{"compound": "GeSi2C3", "space_group": "Cm", "method": "PBEsol", "DOS near EF (about ±0.4 eV) [states/eV per atom]": 0.204}
{"compound": "hexagonal pentatantalum trisilicide", "system": "Mo-on-Ta substitution (Mo_Ta) (8-fold site), 1/20 substitution", "method": "RPBE", "DOS near EF (about ±0.4 eV) [states/eV per atom]": 0.610}
{"compound": "3R-niobium disulphide", "system": "Cl-on-S substitution (Cl_S) (site 1 of 2), 12.5% Cl substitution", "method": "PBE+D3(BJ)", "DOS near EF (about ±0.4 eV) [states/eV per atom]": 0.513}
{"compound": "ordered W₀.₂₅Mo₀.₇₅C", "space_group": "Pmm2, no. 25", "system": "neutral Mo vacancy (V_Mo) (site 2 of 2), 32-atom supercell", "method": "revPBE", "DOS near EF (about ±0.4 eV) [states/eV per atom]": 0.322}
{"compound": "HfTiSi2", "space_group": "Pmn21", "system": "Zr substituting for Hf, 25% Zr", "method": "PBE", "DOS near EF (about ±0.4 eV) [states/eV per atom]": 0.352}
{"compound": "BiSb₃Te₆", "space_group": "Cm, no. 8", "system": "neutral Te vacancy (V_Te) (next to 2 Bi), 30-atom supercell", "method": "r2SCAN+D3(BJ)", "remark": "doubtful: the average over energy may be far from the value at the Fermi level itself, and can even change the other way", "DOS near EF (about ±0.4 eV) [states/eV per atom]": 0.134}
{"compound": "WTi₃", "space_group": "Fm3̄m, no. 225", "method": "PBEsol", "DOS near EF (about ±0.4 eV) [states/eV per atom]": 1.803}
{"compound": "Sc3CuAu2Si3", "space_group": "Amm2", "method": "PBEsol", "DOS near EF (about ±0.4 eV) [states/eV per atom]": 0.264, "formation energy referenced to the P31m phases of ScCuSi and ScAuSi [meV atom⁻¹]": -5.633}
{"compound": "Mo₃VTe₈", "space_group": "Pm, no. 6", "method": "r2SCAN", "DOS near EF (about ±0.4 eV) [states/eV per atom]": 0.357}
{"compound": "Ni₃Co₃Fe₂", "space_group": "Pmmm, no. 47", "system": "Mn-on-Ni substitution (Mn_Ni) (site 3 of 3), 16.7% Mn substitution", "method": "PBEsol", "DOS near EF (about ±0.4 eV) [states/eV per atom]": 1.014, "spin polarisation in the vicinity of the Fermi level [%]": -40.78, "total magnetization of the cell [μB]": 26.21, "largest single-site spin moment (m_max) [μB]": 2.954}
{"compound": "GaInSb2", "space_group": "Cm", "method": "r2SCAN", "DOS near EF (about ±0.4 eV) [states/eV per atom]": 0.384}
{"compound": "NbTa₅N₆", "space_group": "P6̄2m, no. 189", "system": "C-on-N substitution (C_N) (next to 1 Nb and 4 Ta), 16.7% C substitution", "method": "r2SCAN", "DOS near EF (about ±0.4 eV) [states/eV per atom]": 0.122}